Computed values

When PtNi4 (I4/m) is calculated with DFT-r2SCAN, the density of states within about 0.4 eV of the Fermi level is 1.125 states/eV per atom, the spin polarisation near the Fermi level is -72.98 % and the largest spin moment on one atom is 0.845 μB.

When Ta substituting for Sn in HfSnPt2Se8 (P-1) (1 in 4) is calculated with HISS, the density of states within about 0.4 eV of the Fermi level is 0.098 states/eV per atom.

We ran DFT-HSE06 on zirconium-site titanium in tetragonal zirconium monosulfide (ZrS) (P4/nmm, tetragonal) (1 of 16 replaced) and found that its density of states within about 0.4 eV of the Fermi level is 0.478 states/eV per atom.

When rhombohedral Cu1 In1 Sn1 (R-3m, rhombohedral) is calculated with DFT (LDA), the density of states within about 0.4 eV of the Fermi level is 0.376 states/eV per atom.

When a neutral Ni vacancy (site 2 of 4) in HfNi9Si2 (P4/mmm) (48-atom cell) is calculated with MS-B86bl, the density of states within about 0.4 eV of the Fermi level is 0.545 states/eV per atom.

We ran r2SCAN+SOC on titanium-site hafnium in tetragonal Nb2 Pt1 Ti1 (P4_2/mmc, tetragonal) (1 of 8 replaced) and found that its density of states within about 0.4 eV of the Fermi level is 0.795 states/eV per atom.

We ran DFT-PBEsol on Mn3SiC (I4/mcm) (remark: doubtful) and found that its density of states within about 0.4 eV of the Fermi level is 0.683 states/eV per atom, its spin polarisation near the Fermi level is 3.79 % and its largest spin moment on one atom is 1.298 μB.

When cubic Au1 Cu4 Er1 (F-43m, cubic) is calculated with PBEsol+D3(BJ)+U+SOC (remark: doubtful: the cells may be in different spin or electronic states, so their differences needn't come from the stated change), the density of states within about 0.4 eV of the Fermi level is 0.504 states/eV per atom, the largest spin moment on one atom is 2.878 μB and the largest orbital moment on one atom, in size is 4.794 μB.